Computed values

Within HSE12, monoclinic Fe$_{10}$Si (space group C2/m) is found to have a computed band gap of 0.0 eV.
Within HSE06, a (100) film of YZnGa3 (about 8 Å thick, with In for the outermost Ga) is found to have a computed band gap of 0.0 eV.
The (001) surface of rock-salt yttrium monosulfide (space group Fm$\bar{3}$m) (8.2 Å film) was studied in HSE06, where its computed band gap equals 0.0 eV. In experiments on bulk YS (Fm-3m), the band gap is 0 eV (a metal, no gap).
monoclinic Sr$_3$BaN$_2$FBr (space group P2/m) was studied in r2SCAN, where its computed band gap equals 1.9 eV.
Within HSE06, the (10$\bar{1}$0) surface of trigonal Ag$_3$Pd$_2$Mg$_4$ (space group P$\bar{3}$m1) (3.9 Å film) is found to have a computed band gap of 0.0 eV.
A sheet of GeTe (space group P3m1) (3 layers) was studied in HSE06, where its computed band gap equals 0.7 eV. Measurements on bulk GeTe (amorphous) find an optical gap of 0.5 eV (300 K, photon energy where absorption coefficient is 100 cm-1, optical absorption).
Within WC, the (100) surface of monoclinic Cu$_5$Mg (space group C2/m) (11.6 Å film) is found to have a computed band gap of 0.0 eV.
monoclinic InAgCd$_2$S$_4$ (space group Cm) was studied in PBEsol (remark: doubtful: the gap is so narrow that the bands may be crossed or inverted), where its computed band gap equals 0.1 eV.
Cu3Au-type PbPt$_3$ was studied in HSE06, where its computed band gap equals 0.0 eV.
Within PBEsol+DMFT, the (001) surface of monoclinic NbK$_2$Cl$_2$Br$_4$ (space group C2/m) (5.9 Å film) is found to have a computed band gap of 0.0 eV.
orthorhombic Y$_2$MgBaO$_5$ (space group Immm) was studied in mBEEF, where its computed band gap equals 3.7 eV.
rhombohedral Mo$_5$Ti$_2$ (space group R$\bar{3}$m) was studied in HSE06, where its computed band gap equals 0.0 eV.
The (0001) surface of trigonal tellurium (15.9 Å film) was studied in HSEsol, where its computed band gap equals 0.0 eV. Measurements on bulk Te (hexagonal, P3121) find a band gap of 0.34 eV.
Within GW (G0W0@r²SCAN), a sheet of Ge4SSe2Te (space group Pm) (3 layers) is found to have a computed band gap of 1.5 eV.
Within HSE06, the (100) surface of Y4ZnGa3 (space group Imm2) (9.9 Å film) is found to have a computed band gap of 0.0 eV.
Within TM, cubic W$_3$UN$_8$ (space group Pm$\bar{3}$m) is found to have a computed band gap of 0.0 eV.